Computed values

Crystal	Case	Method	Remark	Rice-Wang change in work of separation per solute atom, solute at its most stable site on either fracture surface (negative if embrittling) [eV]	Segregation-induced change in ideal work of fracture per unit area, solute at its most stable site on either fracture surface [J/m2]
Rh at the Σ11 (332)[1-10] symmetric tilt grain boundary in bcc Mo	one solute atom per 0.93 nm²	DFT-r2SCAN	only its sign was checked against measurements	0.36	0.06